DFT results

crystal & space group & case & theory & remark & result \\
\hline
clean (0001)-oriented surface of La2O3 in the hexagonal phase & - & reaction La* + B(CH3)3(g) → [1 B in La's place]* + La(CH3)3(g) at a top La atom (originally bonded to 6 O), 1.20 nm² supercell & rev-vdW-DF2//r2SCAN+rVV10 & not checked against measurements & reaction energy of the conversion 5.45 eV \\
amorphous Ga-Zn oxide (Ga:Zn = 1:5) & - & Zn atom (neighbours O at 1.93, 1.97, 2.03 and 2.08 Å; nearest metal Zn at 2.86 Å; 4.25 Å from the defect) at an O vacancy (charge +1; the missing O was bonded to 2 Ga and 1 Zn; nearest metals Ga at 1.6 Å, Ga at 1.9 Å, Zn at 2.2 Å, Zn at 3.0 Å and Zn at 3.4 Å) & HSE06 on r2SCAN geometries & a learned potential made the glass; the structure isn't a minimum in HSE06; this form is never the stable one in HSE06 & site-projected s spin magnetisation (PAW sphere) 0.002 electrons; p-orbital spin population in the atom's PAW sphere 0.002 electrons; d-projected spin population within the atomic PAW sphere 0.001 electrons \\
tetrakis(dimethylamido)hafnium(IV) on the bare (110) face of molybdenum & - & associative (non-dissociative) adsorption at 0.89 nm⁻² & rev-vdW-DF2 & - & closest bonding distance of adsorbate Hf to surface Mo 2.96 angstrom \\
a-SiO2 (4.1 OH/nm²) & - & etch step (*O)2SiF2 + H2O(g) + H2O(g) → (*O)SiF2(OH) + *OH + H2O(g) (H2O breaking the Si-O back bond, with a second H2O as the proton's relay; once the site has reacted with 1 HF), 1.45 nm² slab cell, reaction at the Si with starting bonds of 1.57 and 1.58 Å to F and 1.60 and 1.61 Å to O, of which the 1.61 Å one is cleaved & rev-vdW-DF2//r2SCAN+rVV10 & r2SCAN+rVV10 missed its lab check on barriers; one patch of a glass that a learned potential made; one site of one small amorphous model; the surface is metastable, as it has a lower form & intrinsic activation barrier (referenced to the adsorbed reactants) 0.88 eV; E_TS (relative to separated reactants) -0.51 eV; maximum energy increase from any state to any later state along the reaction path, counting desorption 0.88 eV \\
CH3C(O)NCH2* on Cu(111) & - & - & optB88-vdW//rev-vdW-DF2 & the same calculation in rev-vdW-DF2 missed its lab check & adsorbate binding energy (negative = attractive) -1.33 eV; formation energy with CH4(g), NH3(g), H2O(g) and H2(g) as reference species 3.50 eV \\
WF6/Ge(100)-(2×1)-H (one H bonded to each dimer atom) & - & associative (non-dissociative) adsorption at 0.78 nm⁻² & r2SCAN+rVV10 & the gap nearly closes, so it's sensitive to the cell and method & minimum non-bonding separation of adsorbate W from surface H 3.51 angstrom; maximum change in W–F bond length upon adsorption 0.016 angstrom \\
amorphous mixed oxide of indium, gallium and zinc in the atomic proportions 5:1:6 & - & Zn atom (bonded to 5 O at 1.98 to 2.45 Å), melt-quench model no. 4, without defects & r2SCAN with semicore states & such values missed their lab check; a learned potential made the glass; the sign means little, as η is near 1 & nuclear quadrupole coupling constant C_Q of ⁶⁷Zn -23.5 MHz \\
amorphous Al2O3/amorphous InGaZnO4 heterostructure & - & C on O's site with added H (charge +3; 0.3 Å into the amorphous InGaZnO4 from the interface; nearest its centre are H at 0.5 Å, C at 0.6 Å and O at 1.7 Å) in a stack & PBEsol on HSE06 geometries & atoms' shifts narrowly missed their lab check; one small model of the interface; includes a wider rearrangement of the stack; atoms move off their sites; a lower structure may be missing & defect-induced initial-state O 1s binding-energy shift for one atom 1.7 Å from the defect center (3rd highest value among 3 site types at that distance) 1.23 eV; initial-state O 1s core-level shift (CLS) in binding energy due to the defect for a single atom at 1.7 Å from its centre (2nd highest in value of 3 inequivalent sites there) 1.46 eV; defect-induced O 1s core-level binding energy shift (initial-state approximation, single atom at 1.7 Å from the defect centre, highest-valued of 3 groups there) 1.82 eV; initial-state O 1s binding energy shift due to the defect, for a single atom 2.5 Å from the defect centre 0.50 eV; initial-state Al 2p binding energy shift due to the defect, for a single atom 2.7 Å from the defect centre 0.77 eV; initial-state Al 2p binding energy shift due to the defect, for a single atom 2.8 Å from the defect centre 0.65 eV \\
HF2⁻ attack on a ZrF3-OZr(OH)3 cluster representing ZrO2 with Zr–O bond rupture in aqueous medium & - & 1 M etchant, 3 more waters treated explicitly, bond from the metal to the incoming group forms first & LC-ωPBE-D3(BJ)/SMD//B3LYP-D4 & this method missed its lab check; the change with temperature is unreliable; the metal has fewer neighbors than in many solids, so may react far more easily than its film; the metal may hold too few waters; ωB97M-V's barriers on metals are below measured ones; forms with a further bridge, which can be much lower, were left out & lg(k/s⁻¹) per bond from Eyring theory at 80 °C and c(etchant) = 1 mol/L 5.2 \\
low-density amorphous structure of InGaZnO4 at 5.24 grams per cubic centimetre & - & In atom (bonded to 5 O; 3.60 Å from the defect) at an O vacancy (charge +2; the missing O was bonded to 2 In, 1 Ga and 1 Zn; nearest metals Zn at 1.9 Å, Ga at 2.0 Å, In at 2.3 Å, In at 3.1 Å and In at 3.6 Å) & LAK on r2SCAN geometries & such values missed their lab check, which had only other elements; a learned potential made the glass; includes a lasting rearrangement of the glass & ¹¹⁵In NMR quadrupolar coupling parameter C_Q 170 MHz \\
a-HfO2 (6.7 OH/nm²) & - & (cyclopentadienyl)tris(dimethylamido)hafnium adsorbed on a full inhibitor layer of ethanethiol (bound by EtSH + OH* → C2H5S* + H2O; 3.3 per nm²), less one molecule per cell,, surface cell area 1.19 nm² & transition-state theory on rev-vdW-DF2//r2SCAN+rVV10 & not checked against measurements; one patch of a glass that a learned potential made; with estimated vibrations & Arrhenius E_des for intact molecular desorption at 250 °C 0.96 eV; lg(k_des/s⁻¹), molecular desorption, T = 150 °C 7.6; lg(k_des/s⁻¹), molecular desorption, T = 250 °C 9.8; lg(k_des/s⁻¹), molecular desorption, T = 350 °C 11.3 \\
an isolated pair of neutral C and I atoms & - & lowest electronic state found, relative to the separate atoms & scalar-relativistic Hartree-Fock & not checked against measurements & energy relative to the separated atoms at R = 1.8 Å -0.259 eV; energy relative to the separated atoms at R = 2 Å -0.992 eV \\
gaseous Mo(PhEt)(CO)2 & - & name: dicarbonyl(ethylbenzene)molybdenum & ωB97X-D3(BJ) & - & center-to-ligand d_min(Mo–C) 1.986 angstrom; longest Mo–C distance from the central atom to a ligand 2.306 angstrom; C–Mo–C valence angle 89 degrees; smallest C-Mo-PhEt angle 124 degrees; largest C-Mo-PhEt angle 125 degrees \\
Ir & Fm-3m, cubic & hydrogen atoms inserted at random interstitial positions, concentration of 2.9 per 100 host sites & GGA-PBEsol & - & mass density 22.5 g/cm³; ΔV/V_0 vs. the defect-free crystal with equal site count (uncertainty ≥ 0.5 percentage points) 0.5 % \\
gas-phase dissociative electron attachment e⁻ + SbH2(NMe2) → SbH2 + NMe2⁻ & - & - & B2GP-PLYP-D3(BJ)//ωB97X-D3(BJ) & not checked against measurements & 0 K thermochemical threshold energy 1.60 eV \\
Zr-doped o-HfO2 (Pca2₁) at 25% of the cation sites, with the dopants layered in successive adjacent cation planes perpendicular to b & - & no external stress, supercell composition Hf24Zr8O64 & GGA-PBEsol & not checked against measurements & orientationally averaged ε_∞ 5.23 \\
fluorinated α-Al2O3(0001) with 15.3 F/nm² & - & ligand transfer F* + HCl → Cl* + HF, which hands Cl to a top Al atom (originally bonded to 3 O and 3 F), 1.37 nm² supercell & r2SCAN+rVV10 & - & zero-point energy correction to the activation barrier, relative to the adsorbed state 0.06 eV; ZPE correction to E_TS (referenced to separated reactants) 0.08 eV; zero-point vibrational energy correction to the adsorption energy before reaction 0.03 eV; ZPVE correction to ΔE_rxn (separated products relative to separated reactants) 0.03 eV \\
α-GaN & - & substitutional fluorine on the nitrogen site next to a gallium monovacancy, charge -1, atom: N with 3 Ga at 1.85 to 1.86 Å, 2.1 Å from the defect & r²SCAN & - & N Bader charge q (ground state) -1.58 e; Bader charge difference Δq of N (defective minus pristine crystal) 0.03 e \\
clean C54-TiSi2(001) & - & surface Ti atom (bonded to 8 Si, and to N of the adsorbate; level with the adsorbate-free surface's top heavy atom) beside intact adsorbed NF3, at a coverage of 0.64/nm² & r2SCAN+rVV10 & the thin slab distorts; the surface is metastable, as it has a lower form; at best metastable, as a reacted form is lower & shortest Ti-Si bond distance 2.54 angstrom; d_max(Ti–Si) 2.89 angstrom; d(Ti–N_ads) 2.37 angstrom \\
NiF2(110) & - & top Ni atom (originally bonded to 5 F) carrying 1 CH3 (the surface has 1 F fewer), 1.20 nm² cell & r2SCAN+rVV10 & - & atomic charge of Ni from Bader analysis 1.33 e; total ligand charge from Bader analysis -0.38 e; Ni atom outward displacement 0.03 angstrom; shortest Ni-surface bond distance, d_min 1.96 angstrom; number of bonds still linking the Ni atom to the surface 4 \\
amorphous mixed oxide of indium, gallium and zinc in the atomic proportions 2:1:2 & - & Ga atom (bonded to 4 O; 3.94 Å from the defect) at an O vacancy holding one H (charge +1; as H on metal; the missing O was bonded to 2 In and 2 Zn; nearest metals Zn at 1.8 Å, Zn at 1.9 Å, In at 2.2 Å, In at 2.6 Å and Ga at 3.4 Å) & LAK on r2SCAN geometries & such values missed their lab check; a learned potential made the glass & ⁷¹Ga quadrupole coupling C_Q (eQV_zz/h) -9.1 MHz \\
Ru(0001) slab with an ordered (2×2) overlayer of O adatoms in threefold hcp positions (¼ monolayer) & - & C atom (bonded to 3 H and C; one of 3 alike) of intact adsorbed AlEt3, at a coverage of 0.99/nm² & RPBE ΔSCF on r2SCAN+rVV10 geometries & not checked against measurements & core-level C 1s binding-energy shift (relative to C bonded to 3 H and C in gaseous AlEt3, after adding the adsorbate-free surface's work function) -1.40 eV \\
K single atom on pristine 1T-phase TiS2 monolayer, free-standing & - & - & r2SCAN+rVV10 & this method missed its lab check & E_bind at the most favourable binding site, free-atom reference, positive when bound 3.45 eV; transition-state energy for penetration relative to the free atom 2.76 eV; most favorable site energy measured from bulk potassium -2.53 eV; E_TS for penetration vs. bulk K 3.68 eV \\
interstitial O in a non-crystalline In-Ga-Zn mixed oxide (In:Ga:Zn = 4:1:1 by moles of metal) & - & at a site where it rests at charge 0 as a peroxide ion, with O bonded to In at 2.32 Å, In at 2.35 Å, Zn at 2.49 Å, and O bonded to In at 2.24 Å, In at 2.27 Å, In at 2.62 Å & HISS & a learned potential made the glass; not checked against measurements, and a related check on crystals missed; one site in one model; includes a lasting rearrangement of the glass & (0/2-) transition level below the conduction band 1.11 eV; (0/2-) transition level above the valence band 2.10 eV \\
(10-10)-oriented 180° domain wall in Ga0.750La0.250N with the wurtzite structure & - & inversion domain boundary of zigzag IDB* type, one randomly generated alloy arrangement with 216 sites & r2SCAN+rVV10 & - & a-axis lattice parameter (single domain) 3.389 angstrom; monodomain lattice parameter c 5.389 angstrom \\
Al(CH3)3Br dissociation into Al(CH3)2Br and CH3 on the Al-terminated (110) surface of γ-TiAl & - & - & rev-vdW-DF2 & this method missed its lab check & energy barrier for the surface reaction from the adsorbed initial state 0.63 eV \\
gas-phase dissociative ionization e⁻ + SiMe(NEt2) → SiMe⁺ + NEt2 + 2 e⁻ & - & - & B2GP-PLYP-D3(BJ)//ωB97X-D3(BJ) & not checked against measurements & 0 K thermochemical threshold energy 10.94 eV \\
β-Si3N4(0001) surface terminated with 6.0 NH2 and 6.0 NH per nm² & - & band of the twist of NH2 bonded to two Si (mixed with the Mo-N stretch of N bonded to Mo and Si; Si-N stretch of N bonded to Mo and Si; the lower in wavenumber of 2 such; one mode per cell) at the reacting site after the step N-MoF5* + N2H4 → N-MoF4(NHNH2)* + HF (earlier: MoF6 binds at N-H and loses F as HF; one surface proton had also moved), 1.5 nm² surface cell & r2SCAN+rVV10 & such values missed their lab check in r2SCAN+rVV10; the product may have lower forms & ω_harm 1090 cm-1 \\
hydroxylated monoclinic ZrO2(-111), with 4.5 bridging OH per nm² & - & reaction O-H* + MoCl5 → O-MoCl4* + HCl at a full inhibitor layer of acetylacetone (enol) (bound by Hacac + OH* → C5H7O2* + H2O; 3.0 per nm²), 1.33 nm² cell, gas at 10 Pa & transition-state theory on r2SCAN+rVV10 & not checked against measurements; an unconfirmed saddle; the adsorbed precursor is ionized, so this holds only at about one per cell; with estimated vibrations & log10 of the site-normalized net reaction rate in s⁻¹ at 250 °C, with competing channels neglected -12.5; log10 of the site-normalized net reaction rate in s⁻¹ at 400 °C, with competing channels neglected -9.8; log10 of the site-normalized net reaction rate in s⁻¹ at 550 °C, with competing channels neglected -8.0 \\
bare TiN(100) surface & - & reaction Ru(EtCp)(dmpd) → Ru(dmpd)* + EtCp* (Ru(EtCp)(dmpd) = (2,4-dimethylpentadienyl)(ethylcyclopentadienyl)ruthenium), surface cell area 1.16 nm² & r2SCAN+rVV10 & this method missed its lab check on barriers; a higher saddle may lie on the way; a lower path may exist; crowded by its periodic images & ΔE‡ (from the adsorbed state) 1.45 eV; apparent activation energy relative to the separated reactants 0.27 eV \\
Co substituting for Si at the coincidence interface of B20 CoSi(001) with bcc Ta(110) & - & most stable site, one antisite atom per 1.15 nm², matched at 6:15 surface cells, rotated by 1°, Ta strained by 2.7% and -3.2% & r²SCAN & an idealized interface, with no sites tried inside the Ta; a lower structure may exist; the host has moments that may be an artifact; the interface was relaxed in a higher electronic state & shortest Co-Ta bond length at the antisite atom 2.38 angstrom; d_min(Co-Co) from the antisite atom 2.38 angstrom; shortest Co-Si bond length at the antisite atom 2.42 angstrom; Bader charge of the Co antisite -0.32 e; Hirshfeld magnetic moment of the Co antisite 1.37 μ_B; Voronoi cell volume of the Co antisite atom 12.1 Å^3 \\
isolated V⁰–Rb⁰ atom pair & - & state: lowest found, energy reference: free atoms & scalar-relativistic r2SCAN & not checked against measurements & energy relative to the separated atoms at R = 0.6 Å 832.5 eV; energy relative to the separated atoms at R = 0.7 Å 507.6 eV; energy relative to the separated atoms at R = 0.8 Å 315.1 eV \\